First-principles data

According to r2SCAN, interstitial H (H(i)) in tetragonal yttrium platinum borocarbide (YPt2B2C) (No. 139) has an interstitial hydrogen binding energy of -1.18 eV, a partial atomic volume of a single added H atom of 3.1 Å³ and a ΔM_tot of the cell on adding one H atom of 0.00 Bohr magnetons.

According to r2SCAN, interstitial H (H(i)) in hexagonal Ta2VB6 (No. 191) has an interstitial hydrogen binding energy of -2.40 eV, a partial atomic volume of a single added H atom of 2.9 Å³ and a ΔM_tot of the cell on adding one H atom of 0.15 Bohr magnetons.